DFT (r2SCAN) run on amorphous In-Ga-Zn-O (In:Ga:Zn = 2:2:1), O atom (bonded to 1 In, 2 Ga and 1 Zn at 1.87 to 2.24 Å), defect-free, quenched sample 3 (remark: such values missed their lab check; a learned potential made the glass) finished: ¹⁷O quadrupole coupling C_Q (eQV_zz/h) = 3.45 MHz, asymmetry ηQ of the quadrupole coupling tensor = 0.51
HSE06 on r²SCAN geometries run on amorphous In-Ga-Zn oxide (In:Ga:Zn = 4:2:3), O atom (bonded to 1 In and 2 Ga at 1.84 to 2.21 Å), defect-free, quenched sample 1 (remark: such values missed their lab check; a learned potential made the glass) finished: ¹⁷O quadrupole coupling C_Q (eQV_zz/h) = -4.88 MHz
LAK on r²SCAN geometries run on low-density a-InGaZnO4 (ρ = 5.53 g/cm³), O atom (bonded to 1 In, 1 Ga and 2 Zn; 2.80 Å from the defect) at an O vacancy (charge 0; the missing O was bonded to 2 In and 1 Zn; nearest metals In at 1.6 Å, In at 1.9 Å, Zn at 3.4 Å, Zn at 3.4 Å and Zn at 3.5 Å) (remark: such values missed their lab check; a learned potential made the glass; the sign means little, as η is near 1) finished: ¹⁷O quadrupole coupling C_Q (eQV_zz/h) = -1.90 MHz
DFT (r2SCAN) run on amorphous In-Ga-Zn-O (In:Ga:Zn = 2:1:2), O atom (bonded to 4 In at 2.10 to 2.28 Å), defect-free, quenched sample 2 (remark: such values missed their lab check; a learned potential made the glass) finished: ¹⁷O quadrupole coupling C_Q (eQV_zz/h) = -0.91 MHz, asymmetry ηQ of the quadrupole coupling tensor = 0.64
DFT (r2SCAN) run on amorphous In-Ga-Zn-O (In:Ga:Zn = 1:2:1), O atom (bonded to 2 In and 1 Ga at 1.82 to 2.10 Å), defect-free, quenched sample 2 (remark: such values missed their lab check; a learned potential made the glass) finished: ¹⁷O quadrupole coupling C_Q (eQV_zz/h) = 5.43 MHz, asymmetry ηQ of the quadrupole coupling tensor = 0.10
HSE06 on r²SCAN geometries run on amorphous In-Ga oxide (In:Ga = 3:1), O atom (bonded to 2 In and 1 Ga; 3.09 Å from the defect) at interstitial H (charge -1; as H on metal; nearest metals Ga at 1.5 Å, Ga at 3.0 Å, In at 3.0 Å, Ga at 3.1 Å and Ga at 3.2 Å) (remark: such values missed their lab check; a learned potential made the glass; usually not the lowest form at this charge) finished: ¹⁷O quadrupole coupling C_Q (eQV_zz/h) = 5.16 MHz
LAK on r²SCAN geometries run on amorphous In-Ga-Zn-O (In:Ga:Zn = 5:1:6), O atom (bonded to 1 In and 3 Zn; 3.19 Å from the defect) at interstitial H (charge +1; as a hydroxyl; nearest metals Zn at 2.6 Å, Zn at 2.6 Å, In at 2.6 Å, Zn at 2.8 Å and Zn at 2.8 Å) (remark: such values missed their lab check; a learned potential made the glass; includes a lasting rearrangement of the glass) finished: ¹⁷O quadrupole coupling C_Q (eQV_zz/h) = 3.33 MHz
DFT (r2SCAN) run on amorphous In-Ga-Zn oxide (In:Ga:Zn = 1:3:6), O atom (bonded to 1 In and 3 Zn; to 1 In and 2 Zn without the defect; 3.38 Å from the defect) at interstitial H (charge +1; as a hydroxyl; nearest metals Zn at 2.5 Å, Zn at 2.7 Å, In at 2.7 Å, Zn at 2.7 Å and Ga at 2.8 Å) (remark: such values missed their lab check; a learned potential made the glass; includes a lasting rearrangement of the glass) finished: ¹⁷O quadrupole coupling C_Q (eQV_zz/h) = 2.23 MHz, asymmetry ηQ of the quadrupole coupling tensor = 0.52
DFT (r2SCAN) run on amorphous indium-gallium oxide (1:5 In:Ga), O atom (bonded to 3 Ga at 1.86 to 1.91 Å), defect-free, quenched sample 1 (remark: such values missed their lab check; a learned potential made the glass) finished: ¹⁷O quadrupole coupling C_Q (eQV_zz/h) = 4.53 MHz, asymmetry ηQ of the quadrupole coupling tensor = 0.49
r²SCAN with semicore states run on amorphous In-Ga-Zn-O (In:Ga:Zn = 10:1:1), O atom (bonded to 4 In at 2.19 to 2.25 Å), defect-free, quenched sample 4 (remark: such values missed their lab check; a learned potential made the glass) finished: ¹⁷O quadrupole coupling C_Q (eQV_zz/h) = -1.91 MHz
HSE06 on r²SCAN geometries run on amorphous In-Ga-Zn-O (In:Ga:Zn = 2:1:1), O atom (bonded to 2 In and 1 Ga; 3.59 Å from the defect) at an O vacancy (charge 0; the missing O was bonded to 4 In; nearest metals In at 1.9 Å, In at 2.2 Å, In at 2.6 Å, In at 2.7 Å and Zn at 3.2 Å) (remark: such values missed their lab check; a learned potential made the glass) finished: ¹⁷O quadrupole coupling C_Q (eQV_zz/h) = 6.05 MHz
HSE06 on r²SCAN geometries run on amorphous In-Ga-Zn-O (In:Ga:Zn = 1:1:4), O atom (bonded to 1 In, 1 Ga and 2 Zn; 2.88 Å from the defect) at an O vacancy holding two H (charge 0; as two H on metals; the missing O was bonded to 4 Zn; nearest metals Zn at 1.9 Å, Zn at 2.0 Å, Zn at 2.1 Å, Zn at 2.1 Å and Zn at 3.7 Å) (remark: such values missed their lab check; a learned potential made the glass; includes a lasting rearrangement of the glass) finished: ¹⁷O quadrupole coupling C_Q (eQV_zz/h) = -2.53 MHz
LAK on r²SCAN geometries run on amorphous In-Ga-Zn oxide (In:Ga:Zn = 1:3:2), O atom (bonded to 1 In, 1 Ga and 1 Zn; 2.95 Å from the defect) at interstitial H (charge -1; as a hydroxyl; nearest metals Zn at 2.6 Å, In at 2.6 Å, In at 2.7 Å, Ga at 3.0 Å and Ga at 3.1 Å) (remark: such values missed their lab check; a learned potential made the glass; metals trap two of the electrons, and in HSE06 such forms are almost never as stable as charge +1) finished: ¹⁷O quadrupole coupling C_Q (eQV_zz/h) = 4.57 MHz
LAK on r²SCAN geometries run on amorphous indium-zinc oxide (1:2 In:Zn), O atom (bonded to 4 Zn; to 2 In and 3 Zn without the defect; 3.83 Å from the defect) at an O vacancy (charge 0; the missing O was bonded to 4 In; nearest metals In at 1.7 Å, In at 1.8 Å, In at 2.5 Å, Zn at 2.9 Å and In at 2.9 Å) (remark: such values missed their lab check; a learned potential made the glass; includes a lasting rearrangement of the glass) finished: ¹⁷O quadrupole coupling C_Q (eQV_zz/h) = 2.12 MHz
DFT (r2SCAN) run on amorphous indium-zinc oxide (5:1 In:Zn), O atom (bonded to 2 In and 2 Zn; 3.80 Å from the defect) at an O vacancy (charge +2; the missing O was bonded to 3 In and 1 Zn; nearest metals Zn at 2.5 Å, In at 2.6 Å, In at 2.7 Å, In at 2.7 Å and In at 3.0 Å) (remark: such values missed their lab check; a learned potential made the glass) finished: ¹⁷O quadrupole coupling C_Q (eQV_zz/h) = -3.19 MHz, asymmetry ηQ of the quadrupole coupling tensor = 0.59
DFT (r2SCAN) run on amorphous In-Zn oxide (In:Zn = 1:1), O atom (bonded to 2 In and 2 Zn; 3.98 Å from the defect) at an O vacancy holding one H (charge +1; as H on metal; the missing O was bonded to 3 In and 1 Zn; nearest metals Zn at 1.9 Å, In at 2.2 Å, In at 2.6 Å, In at 2.7 Å and Zn at 2.7 Å) (remark: such values missed their lab check; a learned potential made the glass) finished: ¹⁷O quadrupole coupling C_Q (eQV_zz/h) = 2.87 MHz, asymmetry ηQ of the quadrupole coupling tensor = 0.17
r²SCAN with semicore states run on amorphous In-Ga-Zn-O (In:Ga:Zn = 3:1:2), O atom (bonded to 3 In and 1 Zn at 1.98 to 2.23 Å), defect-free, quenched sample 3 (remark: such values missed their lab check; a learned potential made the glass) finished: ¹⁷O quadrupole coupling C_Q (eQV_zz/h) = -1.89 MHz
DFT (r2SCAN) run on amorphous indium-gallium oxide (1:1 In:Ga), O atom (bonded to 2 In and 2 Ga; to 1 In and 2 Ga without the defect; 3.51 Å from the defect) at an O vacancy holding two H (charge +2; as one H on metal and a hydroxyl; the missing O was bonded to 1 In and 2 Ga; nearest metals Ga at 1.8 Å, Ga at 1.9 Å, In at 2.4 Å, Ga at 3.4 Å and In at 3.8 Å) (remark: such values missed their lab check; a learned potential made the glass) finished: ¹⁷O quadrupole coupling C_Q (eQV_zz/h) = -2.92 MHz, asymmetry ηQ of the quadrupole coupling tensor = 0.88
DFT (r2SCAN) run on amorphous gallium-zinc oxide (1:2 Ga:Zn), O atom (bonded to 2 Ga and 1 Zn; 3.09 Å from the defect) at an O vacancy (charge +2; the missing O was bonded to 1 Ga and 2 Zn; nearest metals Zn at 2.5 Å, Zn at 2.5 Å, Ga at 2.9 Å, Ga at 3.1 Å and Ga at 3.4 Å) (remark: such values missed their lab check; a learned potential made the glass; includes a lasting rearrangement of the glass; the sign means little, as η is near 1) finished: ¹⁷O quadrupole coupling C_Q (eQV_zz/h) = -4.37 MHz, asymmetry ηQ of the quadrupole coupling tensor = 0.92
DFT (r2SCAN) run on amorphous gallium-zinc oxide (5:1 Ga:Zn), O atom (bonded to 2 Ga and 1 Zn; 2.84 Å from the defect) at an O vacancy (charge 0; the missing O was bonded to 3 Ga; nearest metals Ga at 1.6 Å, Ga at 1.6 Å, Ga at 2.3 Å, Ga at 3.3 Å and Ga at 3.7 Å) (remark: such values missed their lab check; a learned potential made the glass) finished: ¹⁷O quadrupole coupling C_Q (eQV_zz/h) = 5.58 MHz, asymmetry ηQ of the quadrupole coupling tensor = 0.70
HSE06 on r²SCAN geometries run on amorphous In-Ga-Zn-O (In:Ga:Zn = 1:4:1), O atom (bonded to 3 Ga at 1.84 to 1.98 Å), defect-free, quenched sample 1 (remark: such values missed their lab check; a learned potential made the glass) finished: ¹⁷O quadrupole coupling C_Q (eQV_zz/h) = 6.39 MHz